Calculated properties

Calculations on LaYAl2O6 in Imm2 (under uniaxial strain of +1.6% in the [100] direction) with GGA-PBEsol yield a hole effective mass (harmonic mean over directions) of 1.650 m₀, an E(ε) − E(0) of 2.549 meV/atom and an axial stress under uniaxial loading (tensile positive) of 5.079 GPa. With rev-vdW-DF2, we obtain for ordered AlI0.5Br0.5 in C2/m a hole effective mass (harmonic mean over directions) of 0.269 m₀. With GGA-PBEsol, we obtain for Ag2SbGaSe4 in Aem2 a hole effective mass (harmonic mean over directions) of 0.552 m₀ and a total-energy difference E − E(ordered I-4) of 24.73 meV/atom. Calculations on YAgSe2 in C2/m (+1.5% (100) biaxial strain) with SCAN+rVV10 yield a hole effective mass (harmonic mean over directions) of 0.662 m₀. Calculations on ordered K2PtTe1.5Se0.5 in Cm (-0.8% (100) biaxial strain) with r²SCAN yield a hole effective mass (harmonic mean over directions) of 1.417 m₀, an E(ε) − E(0) of 0.868 meV/atom and a mean biaxial stress (tension positive) of -0.535 GPa. With r²SCAN+D3(BJ), we obtain for C34H22S4 in C2/m (at 1 GPa) a hole effective mass (harmonic mean over directions) of 0.992 m₀. With r²SCAN, we obtain for NaAgO2 in Pmmm a hole effective mass (harmonic mean over directions) of 1.839 m₀. Calculations on C5FeO5 in C2/c (at 6 GPa) with rVV10 (remark: doubtful) yield a hole effective mass (harmonic mean over directions) of 3.176 m₀. Calculations on C4H5N3O5 in P-1 with r²SCAN+D3(BJ) (remark: doubtful) yield a hole effective mass (harmonic mean over directions) of 3.455 m₀. With r²SCAN+rVV10, we obtain for In2Te5 in Cmc21 (remark: doubtful: two programs disagree under rev-vdW-DF2) a hole effective mass (harmonic mean over directions) of 0.382 m₀. Calculations on InAl6Sb7 in R3 (lattice fixed to that of InGa6Sb7) with r²SCAN yield a hole effective mass (harmonic mean over directions) of 0.193 m₀. Calculations on ordered Zn0.4Cd0.6S0.6Te0.4 in R3m with r²SCAN (remark: doubtful: the gap is so narrow that the bands may be inverted) yield a hole effective mass (harmonic mean over directions) of 0.293 m₀.